Calculated properties

Crystal	Space group	Theory	Result
Ca2 Li3 Se6 U1	C2/m, no. 12	r²SCAN	sizes of spin moments (with spin-orbit coupling, U) 1.22 μB
Sr3PtSb2	Pnma	r2SCAN+rVV10	volume 31.4 Å³/atom
Mo4 W5	I4/mmm, no. 139	r²SCAN	volume 15.8 Å³/atom
Ag3 Ga1 Y2	Pmm2, no. 25	r²SCAN	bulk modulus 77 GPa